SnNiZnO4 (Imma) by r2SCAN+U (remark: without LO-TO splitting) => top zone-centre optical mode 655 1/cm
W3Y2Ba6O18 (R-3m), valence-band holes by HSE06 + SOC => Seebeck coefficient at 300 K and a carrier concentration of 1e+18 cm⁻³ 743 μV/K, Seebeck coefficient at 300 K and a carrier concentration of 1e+19 cm⁻³ 545 μV/K, Seebeck coefficient at 300 K and a carrier concentration of 1e+20 cm⁻³ 353 μV/K, Seebeck coefficient at 300 K and a carrier concentration of 1e+21 cm⁻³ 180 μV/K